Computed values

* otherwise H-covered Si(001)-2×1 with rebonded SB steps, reaction SiH2Cl2(g) → SiHCl2* + H* (dissociative adsorption) at the two atoms of the upper terrace's last dimer (bare Si and bare Si), 4.73 nm² cell: transition-state theory on HSE06-D3(BJ)//r2SCAN+rVV10 with a ωB97M-V cluster correction (remark: r2SCAN+rVV10 missed its lab check on barriers) decadic logarithm of the rate per available site in 1/s, from the gas phase over the barrier, at 1 Torr and 400 °C 1.9, decadic logarithm of the rate per available site in 1/s, from the gas phase over the barrier, at 1 Torr and 600 °C 1.8, decadic logarithm of the rate per available site in 1/s, from the gas phase over the barrier, at 1 Torr and 800 °C 1.8, decadic logarithm of the rate per available site in 1/s, from the gas phase over the barrier, at 1 Torr and 1000 °C 1.8, log₁₀ of the first-order rate constant for reaction from the adsorbed state, in s⁻¹, at 400 °C 9.7, log₁₀ of the first-order rate constant for reaction from the adsorbed state, in s⁻¹, at 600 °C 10.0
* Cr substituting for W adjacent to V_Se in free-standing monolayer 2H-WSe₂: DFT-HSE06 (remark: may be a broken-symmetry spin state; such sites, shapes and spins missed their lab check) M_tot (spin only, q = 0) 2 μ_B, M_tot (spin only, q = -1) 1 μ_B, M_tot (spin only, q = -2) 2 μ_B
* bare Si0.5Ge0.5(100), with buckled dimers (p(2×2)) versus amorphous SiO2 with 4.1 OH per nm², initial uptake of Ge2H6 with no inhibitor, partial pressure of the precursor: 10 Pa: transition-state theory on HSE06-D3(BJ)//r2SCAN+rVV10 (no better than guessing on published processes) (remark: r2SCAN+rVV10 missed its lab check on sticking probabilities; first steps on ideal surfaces, not a film's selectivity; one patch of a glass that a learned potential made; the limits are for a further step that takes 1 s or no time; the slab has a lower form; this approach missed its lab check on selectivity; uptake on bare SiGe may be too low) lower-bound Δlog₁₀(uptake rate) at 500 °C (bare SiGe minus SiO₂) 9.4, lower-bound Δlog₁₀(uptake rate) at 600 °C (bare SiGe minus SiO₂) 7.9, upper limit of log10 uptake-rate selectivity for bare SiGe over SiO₂ at 500 °C 11.0, upper limit of log10 uptake-rate selectivity for bare SiGe over SiO₂ at 600 °C 9.7
* InGaZnO₄ (No. 10), Fᵢ–Fᵢ complex, Ga and Zn ordered in rows, charge -1, spin 1/2, about Cs symmetry, nucleus: Ga with 1 F at 1.89 Å and 5 O at 1.91 to 2.11 Å, 1.91 Å from the atom with the most spin, mean of 2 alike: r2SCAN on HSE06 geometries (remark: this charge is never the stable one) e²qQ/h for ⁶⁹Ga -23.4 MHz, net spin within the atom's Voronoi cell -0.007 electrons